Simulation summary

Hf4Mn2In5 (space group P2/m) was studied in DFT-r2SCAN, where its formation energy equals -0.21 eV/atom.

Within DFT-r2SCAN, La2Pt4AgSi3 (space group P-4m2) is found to have a resistivity times mean free path along worst axis of 37.8 ×10⁻¹⁶ Ω m².